Simulation summary

a free-standing (101) film of 3 cation layers cut from tetragonal (P42/nmc) Hf0.5Zr0.5O2, indexed on a 3.6 × 3.6 × 5.2 Å cell, Hf and Zr in alternate planes, in-plane lattice relaxed, with areas as cut, bare / r²SCAN+rVV10 (remark: this method missed its lab check; the film left that phase as it relaxed, and what it became depends on the search) / change from the bulk in the spacing between cation layers 1 and 2 (counted from the surface, mean of both faces) 2.9 %